TlPdIO6 [P312] was studied in r2SCAN, where its closest I–O contact distance equals 1.90 Å, its closest Pd–O contact distance equals 2.00 Å and its closest Tl–O contact distance equals 2.81 Å.
Within r2SCAN, Hf2MgN4Ti [Imma] is found to have a color coordinate L* of 53, a CIELAB a* of 29, a CIE b* of 9 and a CIE 1976 a,b chroma of 31.
CuNO3 [R-3c] was studied in r2SCAN, where its number of electrons in occupied 3d states per Cu atom equals 9.7, its Cu 3d-band center vs. VBM (occupied states) equals -1.06 eV, its number of electrons in occupied 2p states per N atom equals 1.9, its N 2p-band center vs. VBM (occupied states) equals -10.26 eV, its number of electrons in occupied 2p states per O atom equals 4.3 and its O 2p-band center vs. VBM (occupied states) equals -6.04 eV.
Within r2SCAN+U, Tl2AgCeCl6 [P21/c] is found to have a closest Ag–Cl contact distance of 2.72 Å, a closest Ce–Cl contact distance of 2.76 Å and a closest Tl–Cl contact distance of 3.19 Å.